Computed values

Compound	Symmetry	Method	Result
YAgCdF6	P42nm	r²SCAN	density of states effective mass for electrons 0.56 m₀; effective conduction band density of states (300 K) 1.1e+19 per cm³; energy difference between the first and second conduction bands 1.18 eV; mh 7.0 m₀; effective hole mass for density of states calculations 22 m₀; effective valence band density of states (300 K) 2.7e+21 per cm³
Sr₃SnSe₄	P4/mmm	r2SCAN+rVV10	density of states effective mass for electrons 0.63 m₀; effective conduction band density of states (300 K) 1.3e+19 per cm³; energy difference between the first and second conduction bands 0.77 eV; mh 0.16 m₀; effective hole mass for density of states calculations 0.62 m₀; effective valence band density of states (300 K) 1.2e+19 per cm³
Li₂U₄W₄O₂₅	C2/c	r²SCAN	density of states effective mass for electrons 35 m₀; effective conduction band density of states (300 K) 5.3e+21 per cm³; energy difference between the first and second conduction bands 0.00 eV; mh 25 m₀; effective hole mass for density of states calculations 14 m₀; effective valence band density of states (300 K) 1.2e+21 per cm³
NaAg₂Bi₃S₆	C2/m	r²SCAN	density of states effective mass for electrons 0.39 m₀; effective conduction band density of states (300 K) 6.2e+18 per cm³; energy difference between the first and second conduction bands 0.40 eV; mh 0.54 m₀; effective hole mass for density of states calculations 1.7 m₀; effective valence band density of states (300 K) 5.5e+19 per cm³
Tb₃CuSnS₇	P6₃	r²SCAN	density of states effective mass for electrons 1.5 m₀; effective conduction band density of states (300 K) 4.6e+19 per cm³; energy difference between the first and second conduction bands 0.30 eV; mh 1.3 m₀; effective hole mass for density of states calculations 1.9 m₀; effective valence band density of states (300 K) 6.6e+19 per cm³
RbHgF	P4/nmm	r2SCAN+rVV10	density of states effective mass for electrons 1.1 m₀; effective conduction band density of states (300 K) 2.7e+19 per cm³; energy difference between the first and second conduction bands 0.00 eV; mh 1.0 m₀; effective hole mass for density of states calculations 2.9 m₀; effective valence band density of states (300 K) 1.3e+20 per cm³
hexaindium heptasulfide	P2₁/m	r²SCAN	density of states effective mass for electrons 0.48 m₀; effective conduction band density of states (300 K) 8.4e+18 per cm³; energy difference between the first and second conduction bands 0.25 eV; mh 0.50 m₀; effective hole mass for density of states calculations 0.52 m₀; effective valence band density of states (300 K) 9.4e+18 per cm³
Mg2HgF6	P-31m	r²SCAN	density of states effective mass for electrons 0.61 m₀; effective conduction band density of states (300 K) 1.2e+19 per cm³; mh 1.9 m₀; effective hole mass for density of states calculations 9.9 m₀; effective valence band density of states (300 K) 7.8e+20 per cm³; E(VB) − E(VB−1) 0.00 eV
CsAsH₂	Pmmn	r2SCAN+rVV10	density of states effective mass for electrons 1.2 m₀; effective conduction band density of states (300 K) 3.3e+19 per cm³; energy difference between the first and second conduction bands 0.00 eV; mh 0.72 m₀; effective hole mass for density of states calculations 0.88 m₀; effective valence band density of states (300 K) 2.1e+19 per cm³
C₇H₉N₃O₄	P-1	r2SCAN+rVV10	density of states effective mass for electrons 5.3 m₀; effective conduction band density of states (300 K) 3.1e+20 per cm³; energy difference between the first and second conduction bands 0.12 eV; mh 5.2 m₀; effective hole mass for density of states calculations 6.4 m₀; effective valence band density of states (300 K) 4.1e+20 per cm³
BaW(PO4)2	C2/m	r2SCAN+U	density of states effective mass for electrons 13 m₀; effective conduction band density of states (300 K) 1.1e+21 per cm³; gap to the next-higher conduction band in the same spin channel 0.98 eV; mh 8.8 m₀; effective hole mass for density of states calculations 6.6 m₀; effective valence band density of states (300 K) 4.3e+20 per cm³
Cs₂ReI₄Cl₂	C2/m	r2SCAN+rVV10	density of states effective mass for electrons 7.2 m₀; effective conduction band density of states (300 K) 4.9e+20 per cm³; gap to the next-higher conduction band in the same spin channel 0.03 eV; mh 0.96 m₀; effective hole mass for density of states calculations 1.6 m₀; effective valence band density of states (300 K) 5.1e+19 per cm³